First-principles data

At the G0W0 with spin-orbit coupling level, ZnHfN2 [P3m1] shows a calculated band-gap energy of 3.32 eV.
At the r2SCAN meta-GGA level, Be2PbSiAs4 [I-4] shows a calculated band-gap energy of 0.00 eV.
At the DD-r2SCANH level, Al₂CaP₂ [P6₃/mmc, no. 194] shows a calculated band-gap energy of 1.00 eV.
At the r2SCAN meta-GGA level, MnTaO4 [P-1] shows a calculated band-gap energy of 1.18 eV.
According to r2SCAN+rVV10, PdTe₅ [P2/m, no. 10] has a calculated band-gap energy of 0.00 eV.
At the r2SCANh level, Ga8O5(BO4)(BO3)3 [Cm] shows a calculated band-gap energy of 4.59 eV. Experiment gives Ga8O5(BO4)(BO3)3 (C2/m) a band gap of 4.46 eV (powder, sol-gel synthesis).
At the r2SCAN+rVV10 level, Ca₃NiSn₃ [C2/m, no. 12] shows a calculated band-gap energy of 0.00 eV.
At the r2SCAN meta-GGA level, Cu₂NdSi₂ [I4/mmm, no. 139] (remark: 4f levels left out) shows a calculated band-gap energy of 0.00 eV.